When orthorhombic MnFeNi₂ (space group Pmmm) (-1.2% [001] uniaxial strain) is calculated with PBE, the magnetic moment is 1.9 μB per atom.
When Cs3AuTe (space group P63/mmc) is calculated with HSE06@PBE, the theoretical smallest direct gap is 2.705 eV.
We ran PBE+D3(BJ) on trigonal VPtSSe₃ (space group P3m1) ((0001) plane strained biaxially by -3%) and found that its strain normal to the (0001) plane is 3.746 %.
We ran PBEsol on rhombohedral Bi₂RuFeO₆ (space group R3) and found that its volume is 12 Å³ per atom.
We ran PET-OMAD-S (machine-learned potential) on tetragonal BaCaPd₄Bi₄ (space group I4/mmm) and found that its lowest optical phonon at the zone centre (negative if imaginary) is -41.81 cm⁻¹.
When orthorhombic tridymite (SiO2) (space group C2221) is calculated with revPBE, the theoretical band gap is 5.8 eV. Measurements on SiO2 (amorphous, fused silica) find a band gap of 9.0 eV (298 K).
We ran MACE-MPA-0 (machine-learned potential) on tetragonal KNa₂PS₄ (space group I4̄2m) and found that its formation energy is -0.9 eV per atom.
When orthorhombic MgCrO₄ (space group Cmcm) (-2% [001] uniaxial strain) is calculated with PBEsol, the electron effective mass is 2.75 electron masses.
We ran r2SCAN on CoPt3AgCd3 (space group P4mm) (on the lattice of CoAu3AgCd3) and found that its magnetic moment is 0.3 μB per atom.
We ran PW91 on rhombohedral CoNiGe₂Si₂ (space group R3̄m) ([11̄00]–[0001] shear strain: +1.12%) and found that its theoretical band gap is 0.0 eV.
We ran PBE on AuAs3 (space group P4/mmm) and found that its formation energy is 0.2 eV per atom.
We ran r2SCAN on monoclinic Nb₂Mo₄IrPt (space group Pm) (uniaxial [010] strain of +1.6%, laterally clamped) and found that its density of states within about 0.2 eV of the Fermi level is 1.033 states/eV per atom, its energy relative to the unstrained cell is 5.846 meV/atom and its uniaxial stress, positive in tension is 7.345 GPa.
We ran MACE-MPA-0 (machine-learned potential) on LiTlSnSb2 (space group P-4m2) and found that its formation energy is -0.1 eV per atom.
When GaAlAsSb (space group P3m1) is calculated with PBE, the formation energy is -0.3 eV per atom.
When rhombohedral Sc₃Al₂N₅ (space group R3̄m) is calculated with LDA, the theoretical band gap is 0.3 eV.
We ran PBEsol on triclinic Ag₄TeO₅ (space group P1̄) ((010) plane strained biaxially by -1%) and found that its longest distance from Ag to its first shell of neighbours is 2.630 Å and its strain normal to the (010) plane is 1.293 %.
When trigonal PbSi₃C₂Ge₂ (space group P3m1) is calculated with rev-vdW-DF2, the lattice constant a is 3.117 Å, the lattice constant c is 31.44 Å, the density is 5.785 g/cm³ and the mean distance to the nearest neighbour is 2.242 Å.
We ran MACE-MPA-0 (machine-learned potential) on B1 TiC and found that its bulk modulus is 275 GPa. Experimentally, it has a bulk modulus of 242 GPa (cubic, polycrystal, 293 K).
We ran r2SCAN on alpha-Sn (space group Fd3̄m) and found that its density of states within about 0.2 eV of the Fermi level is 0.027 states/eV per atom.
We ran LDA on cubic TlO₄Cl (space group F4̄3m) and found that its electron effective mass is 0.73 electron masses.
We ran PBE+D3(BJ) on rhombohedral Zn₂PBr (space group R3m) and found that its bulk modulus is 37 GPa.
When YAl2 (space group Fd-3m) is calculated with SCAN, the volume is 20 Å³ per atom.
We ran PW91 on a two-dimensional crystal of GeO and found that its ionization energy is 5.5 eV.
We ran PW91 on tetragonal SrCaCu₂O₄ (space group I4/mmm) ((001) plane strained biaxially by +1%) and found that its density of states within about 0.2 eV of the Fermi level is 0.198 states/eV per atom, its energy relative to the unstrained cell is 2.732 meV/atom and its mean in-plane stress, positive in tension is 3.585 GPa.